DFT results

Within optB88-vdW on rev-vdW-DF2 geometries, an ordered monolayer of the carboxylic acid C13H10O2 (R-COOH → RCOO* + ½ H2, R = biphenyl-4-yl) on clean tantalum (110) surface (molecular coverage 5.21 nm⁻², 2 per periodic cell) (remark: not checked against measurements; a carboxylate has bent over, and binds through its carbon too) is found to have a reaction energy per molecule (from the uncoated surface and the gas, negative if favourable) of -3.67 eV.
Within rev-vdW-DF2, an ordered monolayer of the amine C18H39N (R-NH2 → RNH2*, R = octadecyl) on bare Ti(0001) (3.85 molecules per nm², 2 per cell) (remark: not checked against measurements; r2SCAN+rVV10's magnetism here may be an artefact; without spin, though the layer may be magnetic) is found to have a reaction energy per molecule (from the uncoated surface and the gas, negative if favourable) of -2.60 eV and a reaction energy per area (from the uncoated surface and the gas, negative if favourable) of -10.0 eV/nm².
Within r2SCAN+rVV10 on rev-vdW-DF2 geometries, an ordered monolayer of the phosphonic acid C12H24F3O3P (R-PO(OH)2 → RPO3H* + H*, R = 12,12,12-trifluorododecyl, H* on a surface anion) on rutile TiO2, clean (110) surface (molecular coverage 3.92 nm⁻², 3 per periodic cell) (remark: not checked against measurements; sensitive to the slab's thickness; not every molecule is bonded to the surface; protons moved, so the layer isn't quite the equation's product) is found to have a reaction energy per molecule (from the uncoated surface and the gas, negative if favourable) of -3.30 eV.
An ordered monolayer of the alcohol C10H5F17O (R-OH → RO* + ½ H2, R = 1H,1H,2H,2H-perfluorodecyl) on clean tungsten (110) surface (molecular coverage 2.36 nm⁻², 1 per periodic cell) was studied in r2SCAN+rVV10 on rev-vdW-DF2 geometries (remark: not checked against measurements), where its reaction energy per molecule (from the uncoated surface and the gas, negative if favourable) equals -2.49 eV and its work function of the uncoated surface equals 5.00 eV.
An ordered monolayer of the carboxylic acid C3H6O2 (R-COOH → RCOO* + H*, R = ethyl, H* on a surface anion) on bare wurtzite ZnO(10-10) (molecular coverage 4.47 nm⁻², 3 per periodic cell) was studied in BEEF-vdW on rev-vdW-DF2 geometries (remark: not checked against measurements), where its reaction energy per molecule (from the uncoated surface and the gas, negative if favourable) equals -1.88 eV.
An ordered monolayer of the carboxylic acid C19H38O2 (R-COOH → RCOO* + H*, R = octadecyl, H* on a surface anion) on bare β-Ga2O3(010) (1.46 molecules per nm², 1 per cell) was studied in rev-vdW-DF2 (remark: not checked against measurements; the uncoated surface has a lower, rebuilt form), where its reaction energy per molecule (from the uncoated surface and the gas, negative if favourable) equals -4.38 eV and its reaction energy per area (from the uncoated surface and the gas, negative if favourable) equals -6.4 eV/nm².
An ordered monolayer of the carboxylic acid C13H23F3O2 (R-COOH → RCOO* + ½ H2, R = 12,12,12-trifluorododecyl) on clean rhodium (111) surface (molecular coverage 3.22 nm⁻², 1 per periodic cell) was studied in rev-vdW-DF2 (remark: not checked against measurements), where its reaction energy per molecule (from the uncoated surface and the gas, negative if favourable) equals -1.75 eV, its reaction energy per area (from the uncoated surface and the gas, negative if favourable) equals -5.6 eV/nm² and its work function of the uncoated surface equals 5.46 eV.
An ordered monolayer of C6H6O (R-OH → RO* + H*, R = phenyl, H* on a surface anion) on hexagonal La2O3, clean (0001) surface (molecular coverage 2.99 nm⁻², 2 per periodic cell) was studied in rev-vdW-DF2 (remark: not checked against measurements; includes a rearrangement of the surface), where its reaction energy per molecule (from the uncoated surface and the gas, negative if favourable) equals -1.67 eV and its reaction energy per area (from the uncoated surface and the gas, negative if favourable) equals -5.0 eV/nm².
Within optB88-vdW on rev-vdW-DF2 geometries, an ordered monolayer of the aminosilane C11H19NSi (O-H* + R-SiMe2(NMe2) → O-SiMe2R* + HNMe2, R = benzyl) on hydroxylated (0001) surface of α-quartz SiO2 (geminal silanols, 9.7 OH/nm²) (molecular coverage 2.44 nm⁻², 2 per periodic cell) (remark: not checked against measurements) is found to have a reaction energy per molecule (from the uncoated surface and the gas, negative if favourable) of -1.16 eV.
Within optB88-vdW on rev-vdW-DF2 geometries, an ordered monolayer of the alcohol C10H5F17O (R-OH → RO* + ½ H2, R = 1H,1H,2H,2H-perfluorodecyl) on clean platinum (111) surface (molecular coverage 3 nm⁻², 1 per periodic cell) (remark: not checked against measurements) is found to have a reaction energy per molecule (from the uncoated surface and the gas, negative if favourable) of -0.68 eV.
An ordered monolayer of the thiol C6H6S (R-SH → RS* + ½ H2, R = phenyl) on clean nickel (111) surface (molecular coverage 3.85 nm⁻², 2 per periodic cell) was studied in optB88-vdW on rev-vdW-DF2 geometries (remark: not checked against measurements; a ring has leant over, and binds through its carbons), where its reaction energy per molecule (from the uncoated surface and the gas, negative if favourable) equals -1.95 eV.
Within r2SCAN+rVV10 on rev-vdW-DF2 geometries, an ordered monolayer of the carboxylic acid C11H5F17O2 (R-COOH → RCOO* + H*, R = 1H,1H,2H,2H-perfluorodecyl, H* on a surface anion) on rutile GeO2, clean (110) surface (molecular coverage 3.74 nm⁻², 2 per periodic cell) (remark: not checked against measurements; sensitive to the slab's thickness) is found to have a reaction energy per molecule (from the uncoated surface and the gas, negative if favourable) of -2.79 eV.